Simulation summary

Q: What does DFT-PBE give for HfMoN2 (Imm2)?
A: The formation enthalpy is -0.92 eV atom⁻¹.

Task: estimate the DFT-PBE result for BaSrTiPbO6 (Pmm2) ((001) biaxial strain, ε = +2.4%).
Answer: conduction-band effective mass 0.57 m0